DFT results

At the DD-r2SCANH level, WSm$_2$Ba$_3$O$_9$ [P-3m1] (remark: 4f levels left out) shows a computed band gap of 4.74 eV.

At the r²SCAN level, Mn5Fe2 [C2/c] shows a computed band gap of 0.00 eV.

According to HSE06, AlGaMgTe$_4$ [I-4] has a computed band gap of 2.23 eV.

According to r2SCANh, Ga$_3$SiCN$_3$ [Pm] has a computed band gap of 3.80 eV.